1. SiO2(101) (α-cristobalite, single SiOH: 4.9 nm⁻²), C atom (in C7H11Ru; bonded to 3 C and Ru; one of 2 alike) of the adsorbed product of the step O-H* + Ru(EtCp)(dmpd) → O-Ru(dmpd)* + EtCpH (dmpd = 2,4-dimethylpentadienyl), surface coverage 0.61 nm⁻²: r²SCAN ΔSCF on r²SCAN+rVV10 geometries (remark: its lab check passed, but had no case like this; the product may have lower forms) C 1s XPS binding energy referred to the vacuum level of the surface before adsorption and calibrated to a single measured peak 290.68 eV